According to HSE06@PBE, Li2 Nb1 O6 Ta1 [R-3] (under biaxial strain of +2% in the (0001) plane, other dimensions fixed) has a computed VBM–CBM gap of 4.7 eV.
According to LDA, Au1 Cs6 Cu1 O2 [P-6m2] has a computed VBM–CBM gap of 1.5 eV.